Simulation summary

gaseous Si(OMe)4, name: tetramethoxysilane by binary-encounter-Bethe (BEB) theory on Hartree-Fock orbitals with an ωB97M-V threshold (remark: this method missed its lab check) => peak electron-impact total ionization cross section (TICS) 19.1 Å²
amorphous In-Ga-Zn oxide (In:Ga:Zn = 2:1:2), In atom (neighbours O at 2.03, 2.12, 2.27, 2.34 and 2.53 Å; H at 1.80 Å; nearest metal Ga at 3.08 Å; 1.8 Å from the defect) at an O vacancy with one H 3.5 Å away (charge -1; as H on metal; the missing O was bonded to 2 In and 1 Zn; the metals nearest to the vacant site are In at 1.6 Å, Zn at 1.7 Å, Zn at 1.8 Å, In at 3.6 Å and Zn at 4.0 Å) by HSE06 on r2SCAN geometries (remark: such values missed their lab check, which had only other elements; a learned potential made the glass; metals trap two of the electrons, and in HSE06 such forms are almost never as stable as charge +1) => C_Q(¹¹⁵In) -388 MHz, electric field gradient asymmetry parameter 0.29
amorphous ternary oxide containing gallium and zinc in a mole ratio of 1 to 5, O atom (bonded to 4 Zn; 3.74 Å from the defect) at interstitial H (charge +1; as a hydroxyl; nearest metals Zn at 2.3 Å, Zn at 2.5 Å, Zn at 2.5 Å, Zn at 2.6 Å and Zn at 2.7 Å) by HSE06 on r2SCAN geometries (remark: such values missed their lab check; a learned potential made the glass) => ¹⁷O QCC (C_Q) 1.64 MHz
a bilayer of ZrSSe (S-Zr-Se from the bottom) on ZrS2 in AbC AcB stacking, sites lettered from the bottom, anions in capitals, strained to a common lattice by HSE06 on r2SCAN+rVV10 geometries (remark: not checked against measurements) => VBM at Γ relative to the vacuum level above -6.410 eV, layer 1 contribution to the VBM (layers counted from the bottom) 0.00 %, layer 2 contribution to the VBM (layers counted from the bottom) 100 %, conduction band minimum at M relative to the top vacuum level -5.093 eV, projected weight of the lowest-energy conduction band state on layer 1 from the bottom 83 %, projected weight of the lowest-energy conduction band state on layer 2 from the bottom 17 %
one rhenium atom on an unsupported InSe monolayer with one selenium vacancy on the upper side by r2SCAN+rVV10 (remark: not checked against measurements; assumes that the spin changes freely; leaving the opening costs more) => penetration barrier through the sheet from the most stable site 3.49 eV
wurtzite AlN (P63mc), Sc on Al's site next to Zr on Al's site, charge -1, spin 1, about Cs symmetry, nucleus: Zr with 5 N at 2.09 to 2.71 Å, part of the defect and with the most spin by r2SCAN on HSE06 geometries (remark: hardly checked against measurements for such a metal; much of the isotropic part may be the PAW potential's error; the isotropic part is numerically unsure by about 3 MHz; the orbital term is left out, and may be large; the isotropic part lacks core polarization; in a test radical the isotropic part was over 25% off the all-electron value) => a_iso(⁹¹Zr) 4.92 MHz
Nb4N3 (I4/mmm), Ag impurity, chemical potentials bounded by the elemental phases or spontaneous vacancy formation, competing compounds not considered by r2SCAN meta-GGA (remark: this method missed its lab check) => equilibrium Ea for Nb-vacancy-assisted diffusion from the ground-state site, Nb-rich 4.96 eV, equilibrium Ea for Nb-vacancy-assisted diffusion from the ground-state site, N-rich 3.33 eV
P63mc InN containing 2.0×10²¹ cm⁻³ of S_N substitutional defects (6.25% of N sites), periodic neutral impurities, r2SCAN lattice of the undoped host, spin-orbit coupling neglected by HSE06 on r2SCAN geometries (remark: this method missed its lab check) => computed change in Eg on adding as many electrons to the undoped host in jellium -0.182 eV, absorption-edge blueshift for the pristine host with as many added electrons and a uniform compensating background 2.281 eV, electron effective mass from the plasma frequency (undoped host in jellium, same n) 0.514 mₑ, unscreened free-carrier plasma energy of the undoped crystal with as many electrons and a uniform neutralising background 2.32 eV